Crystal & Space group & System & Theory & Remark & Result \\
\hline
MoSnS₄ & Cm & (100) biaxial strain, ε = -4.5% & PBE+D3(BJ) & - & density of electronic states g(E) within roughly 0.2 eV on either side of the Fermi level 0.339 states/eV per atom; strain energy per atom 41.97 meV per atom; avg. in-plane stress (+ = tension) -7.947 GPa \\
CoMnAs₄ & P2/m & (001) biaxial strain, ε = +2% & LAK & - & density of electronic states g(E) within roughly 0.2 eV on either side of the Fermi level 0.322 states/eV per atom; spin polarization ratio near the Fermi energy -50.54 %; largest atomic spin magnetic moment 2.317 μ_B \\
ordered PdGe₀.₅Si₀.₅ & P4/mmm & at the lattice parameters of Ni₂GeSi & WC & - & density of electronic states g(E) within roughly 0.2 eV on either side of the Fermi level 0.387 states/eV per atom; mean Fermi speed 7.216 10⁵ m/s \\
Mn₃Fe & Pmmm & - & DFT (LDA) & doubtful & density of electronic states g(E) within roughly 0.2 eV on either side of the Fermi level 1.536 states/eV per atom; mean Fermi speed 2.742 10⁵ m/s \\
IrPt7 & Cmmm & -1.5% biaxial strain in the (001) plane & DFT-r2SCAN & - & density of electronic states g(E) within roughly 0.2 eV on either side of the Fermi level 1.524 states/eV per atom \\
Ba2RuPbO6 & P4/mmm & - & DFT-PBEsol & doubtful & density of electronic states g(E) within roughly 0.2 eV on either side of the Fermi level 0.210 states/eV per atom; spin polarization ratio near the Fermi energy -38.04 % \\
SnPdAuAg & Pm & - & vdW-DF-cx & - & density of electronic states g(E) within roughly 0.2 eV on either side of the Fermi level 0.390 states/eV per atom \\
CrTi₂N₃ & P3̄m1 & under +2.25% shear between [11̄00] and [0001] & DFT-r2SCAN & - & density of electronic states g(E) within roughly 0.2 eV on either side of the Fermi level 0.376 states/eV per atom; spin polarization ratio near the Fermi energy 3.84 %; largest atomic spin magnetic moment 2.671 μ_B; strain energy per atom 2.840 meV per atom; shear stress τ 4.372 GPa \\
B2 RuV & Pm3̄m & - & DFT-r2SCAN & - & density of electronic states g(E) within roughly 0.2 eV on either side of the Fermi level 1.528 states/eV per atom \\
PdBi & P6₃/mmc & under uniaxial strain of +1.6% in the [11̄00] direction & PW91 & - & density of electronic states g(E) within roughly 0.2 eV on either side of the Fermi level 0.505 states/eV per atom; mean Fermi speed 8.357 10⁵ m/s; strain energy per atom 0.649 meV per atom; σ_uniaxial (tensile > 0) 0.551 GPa \\
Heusler AlNi₂Ti & - & - & DFT-r2SCAN & - & density of electronic states g(E) within roughly 0.2 eV on either side of the Fermi level 0.802 states/eV per atom; mean Fermi speed 3.124 10⁵ m/s \\
FeVC & P3m1 & at a pressure of 8 GPa & DFT-r2SCAN & - & density of electronic states g(E) within roughly 0.2 eV on either side of the Fermi level 0.612 states/eV per atom; mean Fermi speed 3.080 10⁵ m/s; spin polarization ratio near the Fermi energy 24.80 %; largest atomic spin magnetic moment 1.953 μ_B \\